Calculated properties

With PET-OMat-S (machine-learned potential), we obtain for MgGeN2 in R3m ((10-10) biaxial strain, ε = +1%) a V/N of 12.5 Å3/atom.
Calculations on Sc2CF2 in R-3m (+2.25% biaxial strain in the (0001) plane) with rVV10 yield a lowest ω_opt(Γ) (< 0 if imaginary) of 159.5 cm⁻¹.
Calculations on CaInSiH in P3m1 with PET-MAD-S 1.6 (machine-learned potential) yield a V/N of 19.9 Å3/atom.
With HSE12s, we obtain for EuLiSF in P4/nmm (remark: without LO-TO splitting) a top zone-centre optical mode of 470 cm⁻¹.
With GGA-PBEsol, we obtain for Y3PSe2 in P-3m1 a bulk modulus B0 of 87 GPa.
Calculations on Au6BSn2 in Fm-3m (on the lattice of Ni6BSn2) with AM05 (remark: doubtful) yield a density of states N(E) averaged over approximately EF ± 0.2 eV of 0.322 states/eV per atom.
With GGA-PBEsol, we obtain for In2GaNAs2 in Imm2 a formation energy of -0.04 eV/atom.
With r²SCAN, we obtain for ordered In0.25Al0.75N in Pm ((010) biaxial strain, ε = -2%) a maximum distance from N to its first-shell neighbors of 2.138 angstrom and a perpendicular strain ε⊥ along the (010) normal of 1.466 %.
With r²SCAN, we obtain for BaSrAuAs in F-43m (on the lattice of BaSrAuSb) a ⟨dNN⟩ of 3.502 angstrom and an average distance from the As site to its 8 nearest neighbors of 3.502 angstrom.
With GGA-PBEsol, we obtain for YGaN2 in R3m a calculated VBM–CBM gap of 1.30 eV.
With HSE, we obtain for HgSnBi2 in I-42d (remark: doubtful: it includes the strain energy of another functional's geometry) a formation energy of 0.08 eV/atom.
With SOGGA11, we obtain for SbRuO3 in R3c a density of states N(E) averaged over approximately EF ± 0.4 eV of 0.419 states/eV per atom, a polycrystalline shear modulus in the Voigt-Reuss-Hill approximation of 62.66 GPa, an E_Hill of 167.2 GPa, an elastic constant C11 of 282.5 GPa, an elastic constant C12 of 205.7 GPa and an elastic constant C13 of 96.23 GPa.
With r²SCAN, we obtain for Mo5GeSi4 in P4/mmm a density of 7.806 g/cm3, a ⟨dNN⟩ of 2.628 angstrom, a cell length a of 3.057 angstrom, a cell parameter along the c axis of 15.14 angstrom and a mean first-shell distance ⟨R⟩ for the Mo site of 2.738 angstrom.
With HSE06+D3(BJ), we obtain for Bi2S2Te in C2/m (uniaxial strain ε = +0.75% along [100]) (remark: without LO-TO splitting) a top zone-centre optical mode of 256 cm⁻¹.
Calculations on Al2B3N5 in Imm2 ((001) biaxial strain, ε = +1%) with PBEsol+D3(BJ) yield a calculated lowest direct band-gap energy E_dir of 3.065 eV.
Calculations on Cs2KYNb2O8 in P3m1 with r2SCAN+D3(BJ) (remark: doubtful: the cell and its end members may not have kept one structure) yield a K3YNb2O8–Cs3YNb2O8 mixing energy (P-3m1 endmembers as reference) of 1.481 meV per atom.
With LDA, we obtain for VSb2 in I4/mcm (-2% biaxial strain in the (110) plane) a density of states N(E) averaged over approximately EF ± 0.2 eV of 0.786 states/eV per atom, an energy relative to the unstrained structure of 12.46 meV per atom and a ⟨σ∥⟩ (tension positive) of -5.491 GPa.
With r2SCAN+D3(BJ), we obtain for MgTe in R-3m a lowest ω_opt(Γ) (< 0 if imaginary) of 63.04 cm⁻¹, an average κL at 300 K of 7.357 W/m·K, a κL (⊥ c, 300 K) of 10.25 W/m·K, a κph ∥ c at 300 K of 1.573 W/m·K and an isotopically pure lattice thermal conductivity κ_pure at 300 K, averaged over x, y and z of 7.582 W/m·K.
With GGA-PBEsol, we obtain for Zn3AsCl2I in Pm (remark: doubtful) a ⟨ε∞⟩ of 5.292 and a long-wavelength refractive index n∞ averaged over polarisation directions of 2.300.
With GGA-PBEsol, we obtain for ordered InAs0.2Sb0.8 in Cm a V/N of 33.3 Å3/atom.
With GAM, we obtain for A15 V3Sn in Pm-3n (-1.5% uniaxial strain along [110]) (remark: without LO-TO splitting) a top zone-centre optical mode of 281 cm⁻¹.
Calculations on Ga2AlB2N5 in R3m with GGA-PBEsol yield a formation energy of -0.71 eV/atom.
With HSE, we obtain for CoSnO2 in P63/mmc (on the lattice of CrSnO2) a lowest ω_opt(Γ) (< 0 if imaginary) of 45.60 cm⁻¹.
Calculations on Ga6N2P3As in P3m1 ((0001) biaxial strain, ε = +1%) with r²SCAN yield a calculated VBM–CBM gap of 0.00 eV.